Simulation summary

Formula & Symmetry & Case & Functional & Remark & Result \\
\hline
PdPt2Se3Te3 & P31m, #157 & - & r²SCAN+D3(BJ) & - & density 9.251 g/cc; mean nearest-neighbor separation 2.600 Å; lattice parameter along the a axis 6.765 Å; c lattice constant 5.056 Å; mean nearest-neighbour (NN) distance of tellurium for a coordination number of 3 2.650 Å; mean nearest-neighbour (NN) distance of selenium for a coordination number of 3 2.584 Å \\
Cd2S3Zn & Cm, #8 & phosphorus atom occupying a sulfur lattice site (site 5 of 6), 1/18 substitution & DFT-PBEsol & doubtful & total spin magnetic moment of the cell 0.246 μB; highest spin magnetic moment among all atomic sites 0.049 μB \\
Br6Cs2TiTl & I4/mmm, #139 & - & DFT-PBEsol & - & total spin magnetic moment of the cell 3 μB; highest spin magnetic moment among all atomic sites 0.870 μB \\
As2GaIn4Sb3 (100) surface & Imm2, #44 & t_film = 6.7 Å & DFT (LDA) & doubtful: it includes the strain energy of another functional's geometry & surface energy σ 0.57 J/m² \\
CrIr2Zn (110) surface & P4/mmm, #123 & t_film = 3.8 Å & DFT-HSE06 & doubtful: it includes the strain energy of another functional's geometry & surface energy σ 2.78 J/m² \\
CaCoS2O8 & C2/m & neutral H interstitial, 36-atom cell & DFT-HSE06 & - & calculated energy gap between occupied and unoccupied states 0.242 eV; total spin magnetic moment of the cell 8 μB; highest spin magnetic moment among all atomic sites 2.717 μB \\
AgC2K (110) surface & P4/mmm, #123 & t_film = 6.0 Å & r²SCAN+rVV10 & - & electron affinity χ 2.29 eV \\
CdRb4Sn2Zn & C2/m, #12 & indium atom occupying a zinc lattice site, 1/4 substitution & DFT-HSE06 & doubtful: it includes the strain energy of another functional's geometry & ΔE_sub 0.20 eV \\
CoPtSn8 & C222, #21 & - & LAK & doubtful: it includes the strain energy of another functional's geometry & ΔH_mix relative to PtSn4 (Ccce) and CoSn4 (Ccce) 8.975 meV atom⁻¹ \\
CaCu2Al & - & (11-20) film, about 10 Å thick, with Ga for the outermost Al & DFT-HSE06 & - & E_vac − EF 3.70 eV \\
2H-MoSe2 & P6_3/mmc, #194 & tin atom occupying a molybdenum lattice site, 1/8 substitution & DD-r²SCANH & doubtful & calculated energy gap between occupied and unoccupied states 0.128 eV \\
AgSbSe3 (100) surface & C2/m, #12 & t_film = 13.6 Å & HSE12s & - & calculated bandgap energy 0.00 eV \\